DFT results

Calculations on Na2Ni3O5 (space group #2) with r2SCAN+U yield an elastic shear modulus of 71 GPa and an E-modulus of 177 GPa. Calculations on Ti2SnO6 (space group #162) with r2SCAN+rVV10 yield an elastic shear modulus of 121 GPa and an E-modulus of 308 GPa. Calculations on ThGeS (space group #139) with r2SCAN meta-GGA yield an elastic shear modulus of 63 GPa and an E-modulus of 157 GPa. With r2SCAN meta-GGA, we obtain for AgAl5S8 (space group #216) an elastic shear modulus of 36 GPa and an E-modulus of 97 GPa. With r2SCAN meta-GGA, we obtain for Li4TeO5 (space group P-1) an elastic shear modulus of 59 GPa and an E-modulus of 144 GPa. Calculations on Ta2NiAs (space group #11) with r2SCAN meta-GGA yield an elastic shear modulus of 101 GPa and an E-modulus of 264 GPa. With r2SCAN meta-GGA, we obtain for Pd6Ag2P (space group #225) an elastic shear modulus of 27 GPa and an E-modulus of 78 GPa. Calculations on Ta3Cu2 (space group #139) with r2SCAN meta-GGA yield an elastic shear modulus of 70 GPa and an E-modulus of 188 GPa.